DFT results

BaSrNb4O12 [P2/m, No. 10]
functional: WC
remark: doubtful: it includes the strain energy of another functional's geometry
BaNb2O6–SrNb2O6 mixing energy (Pbam endmembers as reference): 3.477 meV/atom